DFT results

GaRh3 [I4/mmm, tetragonal] / LDA / ΔHf: -0.33 eV/atom
S2SnSr [Pm, monoclinic] / MS1 / ΔHf: -1.35 eV/atom
CdPtAl5 [P4/mmm] / PBEsol / ΔHf: -0.24 eV/atom
ordered Hg0.2Mg0.8S [I-4m2, tetragonal] / PBEsol / ΔHf: -1.17 eV/atom
ordered CdSe0.75Te0.25 [P3m1, trigonal] / PET-MAD-S 1.6 (machine-learned potential) / ΔHf: -0.70 eV/atom
Au2CuZn [P4/mmm] / RPA@r2SCAN / ΔHf: -0.17 eV/atom
Ba2PdPtTe2 [Pc, monoclinic] / PBEsol / ΔHf: -1.16 eV/atom
PbHg2ZnSe4 [Pm] / BEEF-vdW / ΔHf: -0.27 eV/atom
Y3Sb2Te [P-3m1] / SevenNet-0 (machine-learned potential) / ΔHf: -1.28 eV/atom
VRh2Pt [Ama2] / vdW-DF-cx (remark: doubtful: it includes the strain energy of another functional's geometry) / ΔHf: -0.45 eV/atom
BiInSe4 [P2/c, monoclinic] / r2SCAN / ΔHf: -0.32 eV/atom
Cr6O [P-31m, trigonal] / r2SCAN / ΔHf: 0.16 eV/atom
MgZn2S2Se [I-4m2] / r2SCAN / ΔHf: -1.15 eV/atom
Mg6NSi2 [Fm-3m, cubic] / r2SCAN-L / ΔHf: -0.26 eV/atom
C5Mo2W2Zr [P3m1, trigonal] / OFR2 / ΔHf: -0.22 eV/atom
ordered Ga0.2In0.8As [Imm2, orthorhombic] / LDA (remark: doubtful: it includes the strain energy of another functional's geometry) / ΔHf: -0.21 eV/atom
CdMg2Se2Te [Cmc2_1, orthorhombic] / optB86b-vdW / ΔHf: -0.93 eV/atom
AlTe [Fmm2, orthorhombic] / r2SCAN+D3(BJ) / ΔHf: -0.42 eV/atom
CdAsP [C2] / optB88-vdW (remark: doubtful: it includes the strain energy of another functional's geometry) / ΔHf: -0.07 eV/atom
FH4Na5 [R-3m, rhombohedral] / SCAN (remark: doubtful: it includes the strain energy of another functional's geometry) / ΔHf: -0.83 eV/atom
F4O2Rb2S [I4/mmm, tetragonal] / r2SCAN / ΔHf: -2.09 eV/atom
Heusler GaNi2Zr [Fm-3m, cubic] / r2SCAN / ΔHf: -0.54 eV/atom
AuBaGe2 [R-3m, rhombohedral] / r2SCAN / ΔHf: -0.48 eV/atom
BaCaMg [I4mm] / HSE06 (remark: doubtful: it includes the strain energy of another functional's geometry) / ΔHf: -0.02 eV/atom